Calculated properties

dysprosium sesquioxide (Ia-3), sulfur replacing oxygen by G0W0@r²SCAN + r²SCAN relaxation energies (remark: the host's gap may be too narrow; the carriers probably lie mostly on the host's atoms; not converged with the cell's size; not checked against measurements; 4f levels left out) → E(+2/0) - E_VBM 1.77 eV
interstitial Ni in amorphous Al2O3, lowest-energy site per supercell, averaged over supercells by DFT (r2SCAN) (remark: not checked against measurements; a learned potential made the glass) → E(+2/+1) - E_VBM 2.00 eV, E(+1/0) - E_VBM 3.16 eV, E(0/-1) - E_VBM 4.02 eV
ordered Hf0.5Zr0.5O2 (P-1), sodium replacing hafnium, ordered alloy by DD-RSH-CAM → E(+1/0) - E_VBM 1.49 eV, E_CBM - E(+1/0) 5.02 eV, E(0/-1) - E_VBM 2.25 eV, E_CBM - E(0/-1) 4.26 eV, E(-1/-3) - E_VBM 2.35 eV, E_CBM - E(-1/-3) 4.16 eV
beta-trisilicon tetranitride, silver interstitial by hybrid DFT (HSE06) (remark: a lower state may be missing; less sure for a partly filled d or f shell; a charge may not be stable; the host's gap may be too narrow; this method missed its lab check) → E(+1/0) - E_VBM 4.49 eV, E_CBM - E(+1/0) 1.27 eV, E(0/-1) - E_VBM 4.68 eV, E_CBM - E(0/-1) 1.09 eV